DFT results

Formula & Space group & Functional & Density of states N(E) averaged over approximately EF ± 0.2 eV [states/eV per atom] \\
\hline
tetragonal In1 Lu1 O2 Y1 & I4mm, no. 107 & optPBE-vdW & 0.534 \\